Simulation summary

Q: What does r2SCAN meta-GGA give for NbSi3C4 [Cm]?
A: The Nb-site bond length averaged over the 4 nearest neighbours is 2.076 Å.

Q: What does rigid-ion Morse (force field) give for Mg6GeO8 [Fm-3m] (-4.5% biaxial strain in the (001) plane, other dimensions held)?
A: The E(ε) − E(0) is 52.77 meV atom⁻¹ and the avg. in-plane stress (+ = tension) is -21.23 GPa.

Q: What does vdW-DF2 give for L10 NiFe (+0.5% biaxial strain in the (110) plane) (remark: doubtful)?
A: The average electron speed at the Fermi level is 4.191 10⁵ m/s.

Task: estimate the DFT (PBEsol) result for TiIrAuCu [Pmmm] (on the lattice of TiIrRhCu).
Answer: e-ph coupling constant 0.282 and 300 K electron mean free path 6.342 nm

Q: What does WC give for Zr3Sn [Pm-3m]?
A: The DOS near EF (about ±0.4 eV) is 1.257 states/eV per atom.

Q: What does GFN1-xTB (tight binding) give for In2GaN3 [P-3m1] (+2% biaxial strain in the (0001) plane)?
A: The E(ε) − E(0) is 6.260 meV atom⁻¹ and the avg. in-plane stress (+ = tension) is 3.685 GPa.

Q: What does r2SCAN meta-GGA give for TaRu3Zn2 [P4/mmm]?
A: The average volume per atom is 14 Å3/atom.

Q: What does r2SCAN meta-GGA give for Al3B2As5 [Imm2] (+3% biaxial strain in the (100) plane, other dimensions held)?
A: The lowest ω_opt(Γ) (< 0 if imaginary) is 85.42 cm⁻¹.